Simulation summary

a-InZnO (In:Zn = 1:3), Zn atom (bonded to 4 O; 3.98 Å from the defect) at an O vacancy holding two H (charge +2; as one H on metal and a hydroxyl; the missing O was bonded to 1 In and 3 Zn; nearest metals Zn at 2.0 Å, Zn at 2.3 Å, Zn at 2.4 Å, In at 2.4 Å and Zn at 3.2 Å) by DFT-r2SCAN (remark: not checked against measurements; a learned potential made the glass; without the cell's charged background, about 0.2 eV higher per unit of positive charge; with the core hole its sign may differ) → Zn 1s BE shift (initial state only) vs. mean Zn BE of the defect-free film 0.35 eV, initial-state ΔBE(Zn 1s) vs. the same atom without the defect 0.50 eV
initially bare Mo(100), after adsorbing 30.3 F per nm², reaction 1/2 F2(g) → F(surface), 0.79 nm² cell by rev-vdW-DF2//r2SCAN+rVV10 (remark: r2SCAN+rVV10 missed its lab check; a rebuilt layer, which a real surface needn't reach; its electronic state is in doubt; r2SCAN+rVV10's magnetism here may be an artefact) → integral reaction energy at this coverage, averaged from zero coverage -3.47 eV, average reaction energy from 20.2 per nm² to this coverage -3.05 eV
gas-phase abstraction TS connecting the reactants BCl₃ + SiCl₃ to the products BCl₂ + SiCl₄, doublet pathway by ωB97X-D3(BJ) → absolute value of the imaginary frequency 145 1/cm, length of the additional B-Si bond between the two reactants 2.49 Å, MBO of the extra B–Si bond between the two reactants 0.37, net Hirshfeld charge on the first reactant moiety -0.01 e, excess of spin-up over spin-down electrons on the first reactant's atoms 0.74
CHCHCHCHC on the Al/Ir-terminated (110) surface of IrAl by rev-vdW-DF2 → net charge of the adsorbed species by Bader analysis -1.44 e, work function change upon adsorption at one adsorbate per 1.02 nm² -0.57 eV, highest unscaled harmonic adsorbate frequency ω_max 3013 1/cm
an O vacancy in amorphous Ga2O3, 180-atom sample no. 4, Fermi level at the conduction band minimum, against ½O2 by DD-PBE0 (remark: a learned potential made the glass; not checked against measurements; corrected for the glass's own relaxation) → formation energy E^f[X^q] of the lowest-energy site, q = +2 4.88 eV
zinc blende aluminum phosphide, H atom occupying a P lattice site by r2SCAN with HSE06 band edges → no-phonon line energy for hole trapping by the defect in charge state 0 1.19 eV, E_rel (h⁺ capture at q = 0) 0.79 eV, average phonon energy for hole capture in charge state 0 54 meV, Huang–Rhys factor S (lower bound, hole capture, q = 0) 14.5, classical barrier for nonradiative hole capture in charge state 0 0.05 eV
gas-phase dissociative electron attachment e⁻ + WO2Me2 → W(O)Me2⁻ + O by PBE0-D3(BJ)//ωB97X-D3(BJ) (remark: not checked against measurements) → minimum energy thermochemically required for the reaction at 0 K 6.56 eV
freestanding HfO₂ membrane with (101) faces and 6 cation layers, derived from the tetragonal P42/nmc polymorph, indexed on a 3.6 × 3.6 × 5.2 Å cell, bare, doped with 1 Al for Hf and 1 interstitial H per 45 Å² cell, dopants in the second cation layer by r2SCAN+rVV10 (remark: not checked against measurements; the doped film is only metastable) → Al solution energy with α-Al2O3 and H₂O as reactants and monoclinic HfO₂ as product 0.683 eV per Al, doping-induced shift of the dopant-side vacuum level relative to the far-side vacuum level -0.22 eV
gas-phase dissociation Te(SiMe3)Cl → TeCl + SiMe3 by PBE0-D3(BJ)//ωB97X-D3(BJ) (remark: not checked against measurements) → BDE(0 K) 2.83 eV
dissociative electron attachment to gas-phase ReO₂F₂ yielding O⁻ and ReOF₂ by PBE0-D3(BJ)//ωB97X-D3(BJ) (remark: not checked against measurements) → minimum energy thermochemically required for the reaction at 0 K 4.27 eV
clean CoSi₂(111) surface with Si–Co–Si trilayer termination, surface Si atom (bonded to 3 Co and 2 Si, and to Cl and Ti of the adsorbate; level with the adsorbate-free surface's top heavy atom; one of 2 alike) beside intact adsorbed TiCl4, adsorbed at a surface density of 0.91 × 10¹⁴ per cm² by RPBE ΔSCF on r2SCAN+rVV10 geometries (remark: its lab check passed, but had no case like this; at best metastable, as a reacted form is lower) → silicon 2p3/2 electron binding energy below the Fermi level after calibration against a single experimental peak 99.59 eV, ΔEB(Si 2p3/2) relative to the substrate line 0.09 eV
aluminum nitride, complex formed by a C atom occupying a N lattice site and a missing N atom, Q = +1, S = 1/2, point group ~Cs by r2SCAN on HSE06 geometries → total aluminum spin population 0.63 electrons, total carbon spin population 0.13 electrons, total nitrogen spin population 0.24 electrons
AsOCl₂⁺ → AsOCl⁺ + Cl (gas phase) by ωB97M-V//ωB97X-D3(BJ) (remark: not checked against measurements) → D(0 K) 2.29 eV
alpha-quartz silica [P3₂21], complex formed by a C atom occupying a Si lattice site and a missing Si atom, charge -3, spin 1/2, about C1 symmetry, nucleus: O with 1 Si at 1.60 Å, with the most spin by r2SCAN on HSE06 geometries (remark: HSE06, which gave the structure, may spread the hole too far) → e²qQ/h for ¹⁷O -9.23 MHz, integrated spin magnetization in the atom's Voronoi volume 0.580 electrons
two-atom system of uncharged He and B in free space, sign convention: + for a positive B end, state: lowest found by scalar-relativistic r2SCAN → dipole moment μ at an interatomic distance of 0.05 Å 0.02 D, dipole moment μ at an interatomic distance of 0.07 Å 0.07 D, dipole moment μ at an interatomic distance of 0.1 Å 0.33 D, dipole moment μ at an interatomic distance of 0.125 Å -0.46 D, dipole moment μ at an interatomic distance of 0.15 Å -0.65 D, dipole moment μ at an interatomic distance of 0.2 Å -1.05 D
free-standing (-111) slab of monoclinic (P21/c) HfO₂ with 6 cation layers, bare, doped with 1 La for Hf and 1 interstitial H per 44 Å² cell, dopants in the second cation layer by LDA on r2SCAN+rVV10 geometries (remark: the same calculation in r2SCAN+rVV10 missed its lab check) → La segregation energy with respect to the middle of the slab (negative values favour segregation) -0.084 eV per La